Computed values

Within LAK on r2SCAN geometries, an O atom (bonded to 2 In and 1 Ga; 3.84 Å from the defect) at an O vacancy holding one H (charge +1; as H on metal; the missing O was bonded to 2 In and 2 Zn; nearest metals In at 1.9 Å, In at 2.4 Å, Zn at 2.8 Å, Zn at 2.8 Å and Zn at 3.0 Å) in amorphous InGaZnO4 quenched at 270 K/ps (remark: such values missed their lab check; a learned potential made the glass) is found to have a NQCC C_Q for ¹⁷O of 4.01 MHz.
Within HSE06 on r2SCAN geometries, an O atom (bonded to 1 In and 2 Ga; 2.21 Å from the defect) at interstitial H (charge -1; as a hydroxyl; nearest metals In at 2.6 Å, In at 2.6 Å, Ga at 2.7 Å, Zn at 2.8 Å and In at 3.1 Å) in amorphous In-Ga-Zn oxide (In:Ga:Zn = 3:1:2) (remark: such values missed their lab check; a learned potential made the glass; it may ionize in a larger cell; metals trap two of the electrons, and in HSE06 such forms are almost never as stable as charge +1) is found to have a NQCC C_Q for ¹⁷O of 5.97 MHz.
Within r²SCAN, an O atom (bonded to 1 In and 2 Ga at 1.83 to 2.23 Å) in amorphous InGaZnO_x (In/Ga/Zn molar ratio 2/1/1) (quenched sample no. 3, free of defects) (remark: such values missed their lab check; a learned potential made the glass) is found to have a NQCC C_Q for ¹⁷O of 5.69 MHz and an EFG asymmetry parameter η of 0.33.
An O atom (bonded to 4 Zn; 3.57 Å from the defect) at interstitial H (charge -1; as a hydroxyl; nearest metals Zn at 2.4 Å, In at 2.6 Å, In at 2.8 Å, In at 2.9 Å and In at 3.1 Å) in amorphous InGaZnO_x (In/Ga/Zn molar ratio 5/1/6) was studied in HSE06 on r2SCAN geometries (remark: such values missed their lab check; a learned potential made the glass; metals trap two of the electrons, and in HSE06 such forms are almost never as stable as charge +1; includes a lasting rearrangement of the glass), where its NQCC C_Q for ¹⁷O equals 1.58 MHz.
Within r²SCAN, an O atom (bonded to 1 In and 2 Ga; 4.00 Å from the defect) at interstitial H (charge -1; as H on metal; nearest metals In at 1.7 Å, Zn at 1.9 Å, Ga at 2.3 Å, Ga at 2.9 Å and In at 3.3 Å) in amorphous InGaZnO_x (In/Ga/Zn molar ratio 1/3/2) (remark: such values missed their lab check; a learned potential made the glass; usually not the lowest form at this charge) is found to have a NQCC C_Q for ¹⁷O of 4.85 MHz and an EFG asymmetry parameter η of 0.34.
An O atom (bonded to 4 In; 2.63 Å from the defect) at an O vacancy (charge +2; the missing O was bonded to 2 In and 2 Ga; nearest metals In at 2.2 Å, Ga at 2.4 Å, In at 2.5 Å, Ga at 2.6 Å and Ga at 3.4 Å) in amorphous InGaO_x (In/Ga = 3/1) was studied in LAK on r2SCAN geometries (remark: such values missed their lab check; a learned potential made the glass; includes a lasting rearrangement of the glass), where its NQCC C_Q for ¹⁷O equals -1.44 MHz.